formula & symmetry & case & theory & energy of formation [eV/atom] \\
\hline
VCa$_2$O$_4$ & I$\bar{4}$2d, No. 122 & spins ferromagnetic & SCAN+rVV10 & -3.11 \\